DFT results

compound, space group, case, method, result
BaN3Cl, P21/m, "neutral nitrogen-on-chlorine antisite defect (N_Cl), 30-atom supercell", r²SCAN+rVV10, net spin moment of the cell 2 μB; largest spin moment on one atom 1.812 μB
ilmenite-type zinc metagermanate, -, "rhenium dopant on a zinc site (Re_Zn), 1/8 substitution", DFT (r2SCAN), net spin moment of the cell 1.074 μB
CoBaO2, P3121, "neutral cobalt vacancy (V_Co), 36-atom supercell", vdW-DF2, net spin moment of the cell 26 μB; largest spin moment on one atom 2.538 μB
GaSrF5, C2/c, "sulfur dopant on a fluorine site (S_F) (site 3 of 3), 1/20 substitution", DFT (PBEsol), net spin moment of the cell 1 μB; largest spin moment on one atom 0.603 μB